Computed values

Nb5SeTe3 [I4/m, no. 87], configurationally random alloy by r²SCAN → formation enthalpy -0.52 eV/atom
Ba2Ir [C2/m] by r2SCAN+rVV10 → formation enthalpy -0.15 eV/atom
In1 Se1 Te1 Y1 [R3m, no. 160] by r2SCAN+rVV10 → formation enthalpy -1.30 eV/atom
Co(Sn0.75Ta0.25)2 [I4/mcm, no. 140], configurationally random alloy by r²SCAN → formation enthalpy 0.11 eV/atom